First-principles data

1. Fe3Ir2PdNi6 (Pmm2): MACE-MPA-0 (machine-learned potential) Hill shear modulus 103.5 GPa, Young's modulus (Voigt–Reuss–Hill average) 267.3 GPa, ν_VRH 0.292, isotropic aggregate VP 5.559 km s⁻¹, polycrystalline transverse sound velocity 3.014 km s⁻¹, Debye temperature ΘD from the average sound velocity 434.0 K
2. Li2Ge2Se3 (C2/m, No. 12): PET-MAD-S 1.6 (machine-learned potential) Hill shear modulus 17.68 GPa, Young's modulus (Voigt–Reuss–Hill average) 42.86 GPa, ν_VRH 0.212, isotropic aggregate VP 3.476 km s⁻¹, polycrystalline transverse sound velocity 2.102 km s⁻¹, Debye temperature ΘD from the average sound velocity 241.6 K
3. Bi6In2N (Fm-3m, No. 225): MACE-MPA-0 (machine-learned potential) Hill shear modulus 4.50 GPa, Young's modulus (Voigt–Reuss–Hill average) 13.15 GPa, elastic constant C11 62.17 GPa, elastic constant C12 54.64 GPa, elastic constant C44 5.07 GPa, ν_VRH 0.462
4. Ba5Pt2Sn (I4/mcm, No. 140): SevenNet-l3i5 (machine-learned potential) Hill shear modulus 10.84 GPa, Young's modulus (Voigt–Reuss–Hill average) 28.87 GPa, elastic constant C11 38.67 GPa, elastic constant C12 24.68 GPa, elastic constant C13 22.49 GPa, elastic constant C33 40.48 GPa
5. Ti2SiCrC4 (P3m1, No. 156): MACE-MPA-0 (machine-learned potential) Hill shear modulus 63.38 GPa, Young's modulus (Voigt–Reuss–Hill average) 167.4 GPa, elastic constant C11 261.0 GPa, elastic constant C12 125.4 GPa, elastic constant C13 96.49 GPa, elastic constant C33 244.3 GPa
6. CoPd2Zn (P4mm, No. 99): MACE-MPA-0 (machine-learned potential) Hill shear modulus 46.40 GPa, Young's modulus (Voigt–Reuss–Hill average) 126.1 GPa, elastic constant C11 200.5 GPa, elastic constant C12 95.37 GPa, elastic constant C13 147.7 GPa, elastic constant C33 174.1 GPa
7. Ti3Sn5 (Pmmm, No. 47): PET-OMat-S (machine-learned potential) Hill shear modulus 36.77 GPa, Young's modulus (Voigt–Reuss–Hill average) 95.90 GPa, ν_VRH 0.304, isotropic aggregate VP 4.294 km s⁻¹, polycrystalline transverse sound velocity 2.278 km s⁻¹, Debye temperature ΘD from the average sound velocity 272.2 K
8. SnGe12Pb3 (Pm, No. 6): PET-OMat-S (machine-learned potential) Hill shear modulus 26.68 GPa, Young's modulus (Voigt–Reuss–Hill average) 67.34 GPa, ν_VRH 0.262, isotropic aggregate VP 3.728 km s⁻¹, polycrystalline transverse sound velocity 2.116 km s⁻¹, Debye temperature ΘD from the average sound velocity 230.5 K
9. CoNi3Cu2 (P3m1, No. 156): PET-OMat-S (machine-learned potential) Hill shear modulus 79.14 GPa, Young's modulus (Voigt–Reuss–Hill average) 207.1 GPa, elastic constant C11 319.3 GPa, elastic constant C12 125.5 GPa, elastic constant C13 101.0 GPa, elastic constant C33 329.7 GPa
10. La6CoSn2 (P-62m, No. 189): PET-OMat-S (machine-learned potential) Hill shear modulus 11.67 GPa, Young's modulus (Voigt–Reuss–Hill average) 32.01 GPa, elastic constant C11 60.07 GPa, elastic constant C12 28.75 GPa, elastic constant C13 36.41 GPa, elastic constant C33 49.51 GPa
11. TaNi2Mo8 (C2/m, No. 12): EAM (force field) Hill shear modulus 97.57 GPa, Young's modulus (Voigt–Reuss–Hill average) 252.0 GPa, ν_VRH 0.292, isotropic aggregate VP 5.606 km s⁻¹, polycrystalline transverse sound velocity 3.041 km s⁻¹, Debye temperature ΘD from the average sound velocity 407.4 K
12. CrGaF6 (P3, No. 143): MACE-MPA-0 (machine-learned potential) Hill shear modulus 46.89 GPa, Young's modulus (Voigt–Reuss–Hill average) 99.26 GPa, maximum zone-centre phonon frequency ω_max of the modelled cell 635.3 cm-1, energy relative to the R-3 ordering -1.481 meV per atom, ν_VRH 0.058, isotropic aggregate VP 5.119 km s⁻¹
13. CrV2MoN4 (P-3m1, No. 164), P-3m1-type order, 9% pairs of dissimilar atoms: SevenNet-l3i5 (machine-learned potential) Hill shear modulus 124.2 GPa, Young's modulus (Voigt–Reuss–Hill average) 328.1 GPa, maximum zone-centre phonon frequency ω_max of the modelled cell 719.9 cm-1, total energy minus that of the P3m1 configuration in which 9% of pairs are unlike -0.996 meV per atom, ν_VRH 0.321, isotropic aggregate VP 8.216 km s⁻¹
14. CaMnF6 (C2/m): PET-OMat-S+D3(BJ) (machine-learned potential) Hill shear modulus 21.13 GPa, Young's modulus (Voigt–Reuss–Hill average) 46.11 GPa, ΔE (vs. R-3 phase) 6.68 meV per atom, ν_VRH 0.091, isotropic aggregate VP 4.106 km s⁻¹, polycrystalline transverse sound velocity 2.754 km s⁻¹
15. Li4BaAs2 (R-3m): SevenNet-l3i5 (machine-learned potential) Hill shear modulus 22.35 GPa, Young's modulus (Voigt–Reuss–Hill average) 52.68 GPa, elastic constant C11 64.85 GPa, elastic constant C12 12.77 GPa, elastic constant C13 7.37 GPa, elastic constant C33 61.67 GPa
16. TiMnRhGe (F-43m): DFT (LDA) Hill shear modulus 110.9 GPa, Young's modulus (Voigt–Reuss–Hill average) 288.9 GPa, elastic constant C11 402.0 GPa, elastic constant C12 165.6 GPa, elastic constant C44 106.2 GPa, ν_VRH 0.303
17. Mn3Co2Pt3Ni4 (P2/m, No. 10): PET-OMat-S (machine-learned potential) Hill shear modulus 83.45 GPa, Young's modulus (Voigt–Reuss–Hill average) 218.1 GPa, ν_VRH 0.307, isotropic aggregate VP 5.001 km s⁻¹, polycrystalline transverse sound velocity 2.640 km s⁻¹, Debye temperature ΘD from the average sound velocity 376.2 K
18. V9Nb2 (C2/m, No. 12): PET-OMAD-S (machine-learned potential) Hill shear modulus 16.83 GPa, Young's modulus (Voigt–Reuss–Hill average) 48.76 GPa, ν_VRH 0.449, isotropic aggregate VP 5.077 km s⁻¹, polycrystalline transverse sound velocity 1.544 km s⁻¹, Debye temperature ΘD from the average sound velocity 218.5 K
19. Ag2Sb2MnSe6 (C2/m, No. 12), lattice parameters set to Ag2Sb2MnS6 values: MACE-MPA-0 (machine-learned potential) Hill shear modulus 21.43 GPa, Young's modulus (Voigt–Reuss–Hill average) 58.31 GPa, ν_VRH 0.360, isotropic aggregate VP 3.789 km s⁻¹, polycrystalline transverse sound velocity 1.770 km s⁻¹, Debye temperature ΘD from the average sound velocity 212.4 K
20. Sr2CdZnO2S2 (P3m1, No. 156), lattice parameters set to Ba2CdZnO2S2 values: rVV10 Hill shear modulus 21.12 GPa, Young's modulus (Voigt–Reuss–Hill average) 52.97 GPa, elastic constant C11 70.06 GPa, elastic constant C12 23.27 GPa, elastic constant C13 19.55 GPa
21. AlB2-type BaGa2 (P6/mmm): MACE-MPA-0 (machine-learned potential) Hill shear modulus 22.42 GPa, Young's modulus (Voigt–Reuss–Hill average) 54.34 GPa, elastic constant C11 67.40 GPa, elastic constant C12 14.84 GPa, elastic constant C13 14.77 GPa, elastic constant C33 59.87 GPa
22. CuCoSnSe4 (Imma), on the lattice of CuCoSnS4: DFT-r2SCAN Hill shear modulus 41.30 GPa, Young's modulus (Voigt–Reuss–Hill average) 114.0 GPa, ν_VRH 0.380, isotropic aggregate VP 5.372 km s⁻¹, polycrystalline transverse sound velocity 2.360 km s⁻¹
23. HfAuZn4 (P6/mmm, No. 191): MACE-MPA-0 (machine-learned potential) Hill shear modulus 33.60 GPa, Young's modulus (Voigt–Reuss–Hill average) 90.68 GPa, elastic constant C11 184.9 GPa, elastic constant C12 73.30 GPa, elastic constant C13 62.95 GPa, elastic constant C33 143.9 GPa
24. Co4Ag3In3Sn2 (R3m, No. 160): PET-OMat-S (machine-learned potential) (remark: not the ground state) Hill shear modulus 26.81 GPa, Young's modulus (Voigt–Reuss–Hill average) 72.59 GPa, elastic constant C11 121.8 GPa, elastic constant C12 65.72 GPa, elastic constant C13 64.95 GPa, elastic constant C33 111.3 GPa
25. Mg6SnSiNF (F-43m): DFT-PBEsol Hill shear modulus 39.75 GPa, Young's modulus (Voigt–Reuss–Hill average) 99.54 GPa, elastic constant C11 118.0 GPa, elastic constant C12 41.39 GPa, elastic constant C44 40.74 GPa, ν_VRH 0.252
26. Sr2NiO3Br (P4/nmm), on the lattice of Sr2NiO3Cl: PET-OMat-S (machine-learned potential) Hill shear modulus 42.03 GPa, Young's modulus (Voigt–Reuss–Hill average) 105.8 GPa, elastic constant C11 145.8 GPa, elastic constant C12 64.82 GPa, elastic constant C13 48.41 GPa, elastic constant C33 80.24 GPa
27. PtPd3Ni4 (I4/mmm): EAM (force field) Hill shear modulus 53.08 GPa, Young's modulus (Voigt–Reuss–Hill average) 144.2 GPa, elastic constant C11 214.4 GPa, elastic constant C12 141.0 GPa, elastic constant C13 154.1 GPa, elastic constant C33 201.5 GPa
28. Sc3As2Se (P63/mmc): PET-OMat-S (machine-learned potential) Hill shear modulus 51.24 GPa, Young's modulus (Voigt–Reuss–Hill average) 126.6 GPa, elastic constant C11 138.5 GPa, elastic constant C12 46.75 GPa, elastic constant C13 52.21 GPa, elastic constant C33 139.2 GPa
29. rhombohedral double perovskite NiLa2MnO6: MACE-MPA-0 (machine-learned potential) Hill shear modulus 41.74 GPa, Young's modulus (Voigt–Reuss–Hill average) 114.5 GPa, elastic constant C11 230.7 GPa, elastic constant C12 123.1 GPa, elastic constant C13 92.92 GPa, elastic constant C33 258.0 GPa
30. FePt5 (C2/m, No. 12): MEAM (force field) Hill shear modulus 70.63 GPa, Young's modulus (Voigt–Reuss–Hill average) 194.8 GPa, ν_VRH 0.379, isotropic aggregate VP 4.301 km s⁻¹, polycrystalline transverse sound velocity 1.896 km s⁻¹, Debye temperature ΘD from the average sound velocity 261.1 K
31. CsInI3 (R-3, No. 148): SevenNet-l3i5 (machine-learned potential) Hill shear modulus 3.76 GPa, Young's modulus (Voigt–Reuss–Hill average) 9.90 GPa, elastic constant C11 14.19 GPa, elastic constant C12 5.95 GPa, elastic constant C13 7.47 GPa, elastic constant C33 10.68 GPa
32. Pd6NiAl2 (Fmmm, No. 69): SevenNet-0 (machine-learned potential) (remark: doubtful: it relaxed to a cell whose proportions differ from the given one's by over 8%) Hill shear modulus 28.68 GPa, Young's modulus (Voigt–Reuss–Hill average) 81.02 GPa, ν_VRH 0.412, isotropic aggregate VP 4.479 km s⁻¹, polycrystalline transverse sound velocity 1.728 km s⁻¹, Debye temperature ΘD from the average sound velocity 239.6 K